Simulation summary

## C6H16O14 [P-1, no. 2], -1.5% (001) biaxial strain
PET-MAD-S 1.6+D3(BJ) (machine-learned potential) results
energy difference ΔE with respect to the unstrained lattice: 0.741 meV atom⁻¹
mean in-plane stress (negative in compression): -1.152 GPa

## Mo2Ir3Co3 [Pm, no. 6], +1.5% strain along [100], no Poisson relaxation
PET-OMat-S (machine-learned potential) results
energy difference ΔE with respect to the unstrained lattice: 4.210 meV atom⁻¹
uniaxial stress (tension positive): 6.567 GPa

## orthorhombic Bi2S3, -3% strain along [001], no Poisson relaxation
CHGNet 0.3.0+D3(BJ) (machine-learned potential) results
energy difference ΔE with respect to the unstrained lattice: 4.104 meV atom⁻¹
uniaxial stress (tension positive): -1.984 GPa

## AgAl4 [R-3m, no. 166], -3.6% strain along [1-100], no Poisson relaxation
EAM (force field) results
energy difference ΔE with respect to the unstrained lattice: 10.72 meV atom⁻¹
uniaxial stress (tension positive): -6.114 GPa

## infinite-layer LaNiO2, uniaxial [001] strain of +0.8%
optPBE-vdW results
remark: doubtful
energy difference ΔE with respect to the unstrained lattice: 0.499 meV atom⁻¹
uniaxial stress (tension positive): 1.715 GPa

## Ta5W4Mo [P4/mmm, no. 123], +3% strain along [110], no Poisson relaxation
EAM (force field) results
energy difference ΔE with respect to the unstrained lattice: 16.93 meV atom⁻¹
uniaxial stress (tension positive): 10.49 GPa

## CaAl2Te4 [I422], +2% biaxial strain in the (110) plane
PET-OMAD-S (machine-learned potential) results
energy difference ΔE with respect to the unstrained lattice: 5.103 meV atom⁻¹
mean in-plane stress (negative in compression): 1.284 GPa

## InSb3S2Te4 [Pm, no. 6], +1% (001) biaxial strain
SevenNet-0+D3(BJ) (machine-learned potential) results
energy difference ΔE with respect to the unstrained lattice: 0.805 meV atom⁻¹
mean in-plane stress (negative in compression): 0.451 GPa

## BeAg2SnSe4 [I-42m, no. 121], -1% (001) biaxial strain
r2SCAN results
energy difference ΔE with respect to the unstrained lattice: 1.068 meV atom⁻¹
mean in-plane stress (negative in compression): -0.685 GPa

## Pb3O4 [Pbam, no. 55], +1% (001) biaxial strain
MACE-MPA-0+D3(BJ) (machine-learned potential) results
energy difference ΔE with respect to the unstrained lattice: 0.895 meV atom⁻¹
mean in-plane stress (negative in compression): 0.811 GPa

## 2H-WS2, +3.6% [1-100]/[0001] shear strain
MACE-MPA-0+D3(BJ) (machine-learned potential) results
energy difference ΔE with respect to the unstrained lattice: 1.160 meV atom⁻¹
shear component of the stress tensor: 0.588 GPa

## BaSeP2O8 [C2/m, no. 12], -4.5% (001) biaxial strain
r2SCAN results
energy difference ΔE with respect to the unstrained lattice: 29.85 meV atom⁻¹
mean in-plane stress (negative in compression): -7.682 GPa